Relaxed structures from a DFT study of the reaction Pt(PF3)* → Pt* + PF3* on Si-terminated PtSi(011) (axes b < a < c) precovered with 12.7 Pt per nm²

They can include metastable forms and reference structures, such as a clean host or a free molecule. Learned potentials proposed many of the starting structures, and made any amorphous part.

A slab (Pt68Si48), relaxed in rev-vdW-DF2 with the first 48 atoms held:
116
Lattice="13.2958 0 0 -5.9615 11.8844 0 0 0 27.5" pbc="T T F"
Si 6.135 1.099 6
Si 12.101 1.52 6
Si 1.321 4.07 6
Si 7.286 4.491 6
Si -3.494 7.041 6
Si 2.472 7.462 6
Si 4.988 10.012 6
Si -2.342 10.433 6
Pt 3.877 0.831 6.859
Pt 8.06 2.352 6.859
Pt -0.938 3.802 6.859
Pt 3.245 5.323 6.859
Pt 7.544 6.773 6.859
Pt -1.569 8.294 6.859
Pt 2.729 9.744 6.859
Pt 6.912 11.265 6.859
Pt 10.164 0.376 7.21
Pt 1.167 1.826 7.21
Pt 5.35 3.347 7.21
Pt 9.648 4.797 7.21
Pt 0.535 6.318 7.21
Pt 4.834 7.768 7.21
Pt -4.279 9.289 7.21
Pt 0.019 10.739 7.21
Si 7.906 0.108 8.069
Si 10.422 2.658 8.069
Si 3.091 3.079 8.069
Si 5.607 5.629 8.069
Si -1.723 6.051 8.069
Si 0.793 8.601 8.069
Si 6.758 9.022 8.069
Si -4.021 11.572 8.069
Si 4.608 0.151 9.099
Si 7.124 2.701 9.099
Si -0.206 3.122 9.099
Si 2.31 5.672 9.099
Si 8.275 6.093 9.099
Si -2.505 8.643 9.099
Si 3.461 9.065 9.099
Si 5.977 11.615 9.099
Pt 0.567 0.984 9.958
Pt 4.866 2.433 9.958
Pt 9.049 3.955 9.958
Pt 0.051 5.405 9.958
Pt 4.234 6.926 9.958
Pt 8.533 8.376 9.958
Pt -0.58 9.897 9.958
Pt 3.719 11.347 9.958
Pt 11.159 1.976 10.231
Pt 2.152 3.437 10.243
Pt 6.349 4.95 10.221
Pt 1.531 7.919 10.231
Pt 5.82 9.38 10.243
Pt -3.28 10.892 10.222
Pt 6.974 0.463 10.254
Pt -2.655 6.405 10.254
Si 2.92 1.281 11.138
Si 6.587 7.223 11.137
Si 8.864 1.713 11.201
Si -1.898 4.244 11.157
Si 4.046 4.686 11.186
Si -0.765 7.654 11.201
Si 1.769 10.186 11.157
Si 7.713 10.628 11.188
Si -0.4 1.242 12.337
Si 5.588 1.622 12.268
Si 0.758 4.599 12.264
Si 3.267 7.183 12.338
Si 9.252 7.566 12.269
Si 4.426 10.541 12.263
Si 8.096 4.203 12.354
Si -1.534 10.145 12.354
Pt 10.482 0.936 12.829
Pt 1.6 2.434 12.837
Pt 5.68 3.915 12.799
Pt 0.853 6.88 12.83
Pt 5.268 8.376 12.836
Pt -3.95 9.858 12.803
Pt 10.095 5.396 12.861
Pt 0.467 11.336 12.86
Pt 3.647 0.426 13.211
Pt -1.16 3.384 13.235
Pt 7.313 6.368 13.211
Pt 2.508 9.325 13.235
Pt 7.868 2.055 13.345
Pt 3.061 5.041 13.341
Pt -1.763 7.997 13.344
Pt 6.729 10.985 13.342
Si 9.482 0.494 14.919
Si 4.652 3.507 14.866
Si -0.15 6.441 14.919
Si 8.318 9.453 14.871
Pt 0.106 1.539 14.99
Pt 8.499 4.538 14.955
Pt 3.773 7.478 14.987
Pt -1.129 10.477 14.954
Si 2.365 0.823 15.303
Si 10.77 3.88 15.299
Si 6.032 6.759 15.305
Si 1.141 9.823 15.298
Pt 2.383 3.229 15.532
Pt 6.049 9.167 15.53
Pt 7.197 0.332 15.586
Pt 4.634 1.285 15.626
Pt -2.433 6.274 15.588
Pt 8.299 7.228 15.626
Pt -0.234 4.201 15.662
Pt 3.434 10.14 15.664
Pt 1.895 5.907 15.892
Pt 5.566 11.844 15.889
Pt 6.612 3.111 16.07
Pt -3.016 9.05 16.071
Pt 9.328 2.332 16.26
Pt 4.654 5.25 16.34
Pt -0.297 8.276 16.267
Pt -4.967 11.196 16.344
